Crystal; Space group; Theory; Result
BaW₂O₄(PO₄)₂; P2₁/c; Boltzmann equation in r2SCAN; "share of the lattice thermal conductivity that is tunnelling between modes at 300 K by the Boltzmann equation in r2SCAN 8.70 %; ratio of the best direction's lattice thermal conductivity to the worst's at 300 K by the Boltzmann equation in r2SCAN 2.15; lattice thermal conductivity in its worst direction at 300 K by the Boltzmann equation in r2SCAN 2.09 W/(m K); mean width of the phonons, as a share of their frequency, at 300 K by the Boltzmann equation in r2SCAN 1.61 %; mean lattice thermal conductivity in r2SCAN at 300 K 2.9 W/(m K)"
Ga3AlN4; Pm; Boltzmann equation in r2SCAN; "share of the lattice thermal conductivity that is tunnelling between modes at 300 K by the Boltzmann equation in r2SCAN 0.00 %; ratio of the best direction's lattice thermal conductivity to the worst's at 300 K by the Boltzmann equation in r2SCAN 1.30; lattice thermal conductivity in its worst direction at 300 K by the Boltzmann equation in r2SCAN 126.26 W/(m K); mean width of the phonons, as a share of their frequency, at 300 K by the Boltzmann equation in r2SCAN 0.30 %; mean lattice thermal conductivity at 300 K by the Boltzmann equation in r2SCAN 141.04 W/(m K); mean lattice thermal conductivity in r2SCAN at 300 K in grains of 20 nm 13.1 W/(m K)"